Simulation summary

PtAu (R-3m), (10-10) surface, 5.7 Å film | PBEsol | DOS near E_F (about ±0.2 eV): 1.051 states/eV per atom